Calculated properties

free-standing rutile (P42/mnm) GeO2(110) slab with 4 cation layers, 2×1 slab model with a 36 Å² cross section, 2 NH3 added to each of its two faces; r2SCAN on r2SCAN+rVV10 geometries (remark: not checked against measurements; sensitive to the arrangement of H); magnitude of the difference between its faces' vacuum levels: 0.00 eV
hydroxylated β-Ga2O3(010) (5.8 terminal and 5.8 bridging OH/nm²) after adsorption of 5.8 HF/nm², in-plane supercell area: 1.37 nm2; r2SCAN+rVV10 (remark: from a provisional projection; the starting surface has a lower form); mean H-O ICOHP (added H bonded to 1 O): -8.12 eV; mean H-O bond order ICOBI (added H bonded to 1 O): 0.63
bare Mo2N(001) in its β phase, ordered monolayer of the amine C18H39N (R-NH2 → RNH2*, R = octadecyl), grafting density 3.69 molecules/nm², 2 per simulation cell; optB88-vdW on rev-vdW-DF2 geometries (remark: this kind of calculation missed its lab check; r2SCAN+rVV10's magnetism here may be an artefact; such changes were mostly too negative; noisy by about 0.05 eV); change in work function on coating: -2.08 eV
trigonal Ni2Al3 (space group P-3m1), vanadium diffusing by the vacancy mechanism, on the Ni sublattice, in a pair with one Ni vacancy; RPBE on r2SCAN geometries (remark: the same calculation in r2SCAN missed its lab check; an upper bound); activation energy of diffusion at a fixed vacancy concentration: 1.55 eV
Tl-doped Si3Ge (P-4m2, 3.12% of Ge sites substituted, 3.8×10²⁰ cm⁻³), ordered-alloy model without spin-orbit coupling, periodic arrangement of neutral dopant atoms, undoped bulk r2SCAN cell dimensions; LAK on r2SCAN geometries (remark: the same calculation in HSE06 missed its lab check); computed change in the band gap on doping (between the host-like band edges): -0.171 eV
cluster of 6 Zn atoms on the bare ZrN(100) surface, lowest-energy isomer identified, without surface reaction; DFT-PBEsol (remark: the same calculation in r2SCAN+rVV10 missed its lab check; a larger cell may hold a lower, longer shape; the flat form isn't level); binding energy per atom against isolated adatoms (positive if bound): 0.40 eV; energy to detach one atom as an isolated adatom: 0.59 eV; energy per atom relative to the bulk metal: 0.48 eV; binding energy per atom against free atoms (positive if bound): 1.10 eV; energy to split into adsorbed clusters of 4 and 2 atoms: 0.83 eV; energy to split into adsorbed clusters of 3 and 3 atoms: 1.01 eV
otherwise H-saturated Si(111) surface, band of the antisymmetric Si-H stretch of SiH2 bonded to two Si (one mode per cell) at the reacting site after the step Si2H6(g) → Si2H5* + H* (at two neighbouring top atoms (bare Si and bare Si)), slab model with a cell area of 1.2 nm²; DFT-PBEsol (remark: the product may have lower forms); mean length of the stretching bonds: 1.504 Å
pristine CoSi2(111) terminated by a complete Si–Co–Si triple layer, surface Co atom (bonded to 7 Si, and to Al of the adsorbate; 0.6 Å below the adsorbate-free surface's top heavy atom) beside intact adsorbed AlMeCl2, adsorbate coverage of 0.91 per nm²; RPBE ΔSCF on r2SCAN+rVV10 geometries (remark: its lab check passed, but had no case like this; its calibration, in a metal, may not carry over; at best metastable, as a reacted form is lower); core-level Co 2p3/2 binding energy (from the Fermi level, calibrated to one measured line): 778.74 eV
GaN(0001), with OH on three in four of the top Ga atoms and H2O on the rest, after adsorbing 1.9 HF per nm², reaction HF(g) → HF(surface, split or whole), 1.05 nm² cell; r2SCAN+rVV10 (remark: not checked against measurements; a rebuilt layer, which a real surface needn't reach; the polar slab has an unscreened field; the starting surface has a lower form); mean reaction energy (from zero up to this coverage): -1.65 eV; mean reaction energy (from 1.0 per nm² up to this coverage): -1.20 eV
2H-MoTe2 (space group P63/mmc), interstitial Co; DD-RSH-CAM (remark: a lower state may be missing; less sure for a partly filled d or f shell; this method missed its lab check); transition level above valence band (+1/0): 0.42 eV; transition level below conduction band (+1/0): 0.72 eV; transition level above valence band (0/-1): 0.83 eV; transition level below conduction band (0/-1): 0.31 eV
InGaZnO4 in a low-density amorphous state at 4.75 g/cm³, Ga atom (bonded to 4 O; to 5 O without the defect; 2.52 Å from the defect) at an O vacancy (charge +2; the missing O was bonded to 2 Ga and 2 Zn; nearest metals Ga at 1.7 Å, Zn at 2.1 Å, Ga at 2.5 Å, Zn at 2.7 Å and Ga at 3.1 Å); DFT-r2SCAN (remark: such values missed their lab check; a learned potential made the glass; includes a lasting rearrangement of the glass); quadrupole coupling C_Q of ⁷¹Ga: -8.3 MHz; field-gradient asymmetry η: 0.86
baddeleyite-type hafnia, complex of a substitutional Si impurity at the Hf site and a substitutional Sc impurity at the Hf site, charge -2, spin 1/2, about C1 symmetry, nucleus: O with 1 Si at 1.66 Å, 1 Hf at 2.07 Å and 1 Sc at 2.19 Å, 1.66 Å from the atom with the most spin; r2SCAN on HSE06 geometries; quadrupole coupling eQVzz/h of ¹⁷O: -2.94 MHz; net spin on the atom (in its Voronoi cell): 0.054 electrons
β-Si3N4(0001) with 6.0 NH2 and 6.0 NH per nm², reaction N-H* + AlBr3 → N-AlBr2* + HBr (first ligand exchange), 1.50 nm² cell; r2SCAN+rVV10 (remark: the saddle may be that of another motion); zero-point correction to the activation barrier (from the adsorbed state): -0.17 eV; zero-point correction to the transition-state energy (relative to the separated reactants): -0.10 eV
BPSG with an atomic ratio B:P:Si = 3:2:14 (modeled as Si28B6P4O75), reaction B-O + CH3OH → B-OCH3 + H-O of one molecule with one B-O bond, B–O scission at a site chosen as representative, 1.36 Å bond, target B bound to 3 O, leaving-group O shared by 1 B and 1 Si with a bridging angle of 124°; rev-vdW-DF2 on r2SCAN+rVV10 geometries (remark: not checked against measurements; the glass is a bond-switching model); energy of the molecule beside the bond before it reacts (relative to the free gas and the empty glass): -0.59 eV
6-coordinate surface site on α-AlF3(01-12), reaction Al* + 3 F* + 2 H(Me2amd)(g) → Al vacancy + AlF(Me2amd)2(g) + 2 HF(g) (Me2amd = N,N'-dimethylacetamidinate) at a top Al atom (originally bonded to 6 F), in-plane supercell area: 1.92 nm2; ωB97M-V//r2SCAN+rVV10 (remark: r2SCAN+rVV10 missed its lab check on which materials etch); overall reaction energy per atom removed: 5.74 eV
gas-phase dissociative electron attachment e⁻ + GeMe3(NMe2) → GeMe2(NMe2)⁻ + CH3; CCSD(T)//ωB97X-D3(BJ) (remark: not checked against measurements); thermochemical threshold energy at 0 K: 2.00 eV